{"compound": "Cd5HgS4Te2", "space_group": "#156", "method": "HSE06", "electron effective mass [m0]": 0.11}
{"compound": "AsSe2", "space_group": "#12", "system": "at a pressure of 2 GPa", "method": "ωB97X", "calculated band gap [eV]": 5.05}
{"compound": "LaNaO8SSe", "space_group": "#156", "method": "SevenNet-l3i5 (machine-learned potential)", "softest optical mode frequency at q = 0 (negative if unstable) [cm-1]": -86.02}
{"compound": "RhCoAl2", "space_group": "Pm-3m", "method": "WC", "density of electronic states g(E) within roughly 0.4 eV on either side of the Fermi level [states/eV per atom]": 0.376, "spin polarization near the Fermi level [%]": 7.97, "maximum site-projected spin moment [μB]": 0.340}